Calculated properties

At the PBEsol level, a (11-20) slab of ordered K0.5Na0.5GeAs (about 8 Å thick) shows a VBM depth below vacuum of 3.18 eV.
At the PBEsol level, the (100) tetragonal LaTiGe surface (space group P4/nmm) (8.2 Å film) shows a magnetic moment per atom of 0.21 μB/atom.
Experiment gives YCuAl (P-62m) a = 7.036, c = 4.03 Å (Fe2P type). According to r2SCAN, hexagonal YCuAl (space group P-62m) has a density ρ of 5.223 g/cm3, an avg. NN distance r_NN of 2.725 Å, a cell length a of 7.155 Å, a length of lattice vector c of 3.860 Å and an average distance d_avg from Cu to the 9 nearest atoms of 2.807 Å.
According to r2SCAN, the (100) orthorhombic La3Bi2Te surface (space group Immm) (9.2 Å film) has a γ_surf of 0.90 J/m².
At the PET-OMat-S (machine-learned potential) level, tetragonal MnPdGa2 (space group P4/mmm) (remark: without LO-TO splitting) shows a maximum zone-center phonon frequency (no LO-TO splitting) of 229 cm-1.
According to PBEsol+DMFT, orthorhombic FePt6 (space group Immm) has a long-time d-shell moment in the paramagnet (maximum over sites) of 2.751 μB and a largest instantaneous d-shell moment m_inst of 2.929 μB.
According to r²SCAN+rVV10, a Sr-on-Rb substitution (site 3 of 3) in monoclinic ordered Rb1.5K0.5ZnGe (space group Pm) (1 in 12) has an energy of substitution of -0.03 eV.
At the PBEsol level, an In-on-Ge substitution in hexagonal Ti4GeN3 (space group P63/mmc) (25% In) shows a density of states within about 0.4 eV of the Fermi energy of 0.419 states/eV per atom.
At the HSE06 level, rhombohedral ordered Cs0.25Rb0.75GdSe2 (space group R-3m) shows a magnetic moment per atom of 1.75 μB/atom.
According to HISS, the (101) tetragonal La3Ti2N6 surface (space group I4/mmm) (3.9 Å film) has a work function φ of 4.58 eV.
At the PET-OMat-S (machine-learned potential) level, the (110) tetragonal Hf2VZn surface (space group P4/mmm) (11.6 Å film) shows a γ_surf of 1.69 J/m².
According to PET-OMat-S (machine-learned potential), monoclinic In3P2As (space group Pm) has a bulk modulus B_0 of 54 GPa.
According to PBEsol, monoclinic ordered YSn0.75Si1.25 (space group C2) (remark: doubtful: the cell and its end members may not have kept one structure) has a mixing enthalpy with respect to I41/amd YSi2 and I41/amd YSn2 of 76.13 meV atom⁻¹.
According to PBEsol, the (100) surface of SrRhGa (space group P4/nmm) (13.1 Å film) has a γ_surf of 1.05 J/m².
According to PBEsol, a Nb-on-Sn substitution in wurtzstannite Cu2ZnSnS4 (1 in 4) has a calculated widest band gap in the vicinity of the Fermi level of 0.458 eV and a calculated E_LUMO − E_HOMO of 0.000 eV.
At the r2SCAN level, monoclinic ordered Ba1.5Sr1.5SnTe4 (space group Pm) shows a m_e* of 0.59 m0.